Calculated properties

| Crystal | Space group | Method | Remark | Highest zone-center phonon frequency [cm-1] |
|---|---|---|---|---|
| tetragonal Hf-Cr-Al compound HfCr4Al3 | P4/mmm | DFT (PBEsol) | without LO-TO splitting | 320 |
| ZrNbRu2Co2 | Imm2 | DFT (PBEsol) | without LO-TO splitting | 320 |